Computed values

With PBE+U, we obtain for ordered Ba$_{0.8}$Sr$_{0.2}$VO$_{3}$ in P1 an a of 5.732 angstrom, a lattice parameter b of 5.739 angstrom and a cell length c of 11.73 angstrom.